Crystal, Symmetry, Case, Theory, Average surface stress (f_xx + f_yy)/2 (positive in tension) [N/m]
(10-11) rhombohedral CoNi4 surface, R-3m, "terminated by half a layer of Co, with Ni beneath", r²SCAN, 1.9
(103) tetragonal YbNi2Ge2 surface, I4/mmm, "Ni-terminated, with Ge beneath", r²SCAN, 0.7
(100) Heusler Pd2MnAl surface, -, "terminated by half a layer of MnAl, with 2 Pd beneath", r²SCAN, 1.8
(011) orthorhombic Y4CN surface, Imma, "terminated by half a layer of C, with 3 Y beneath", r²SCAN, 0.3
(10-10) trigonal PtCuSn2 surface, P-3m1, "Sn-terminated, with PtCu beneath", r²SCAN, -0.1
marcasite FeS2, Pnnm, "(100) surface, ending in S over Fe", r²SCAN, 1.2
(10-10) hexagonal Au2Al2Sn surface, P63/mmc, "terminated by half a layer of Sn, with AuAl beneath", r²SCAN, -1.0
(100) monoclinic AuCrTe4 surface, P2/m, "Te-terminated, with Te and AuCr beneath", r2SCAN+rVV10, 1.0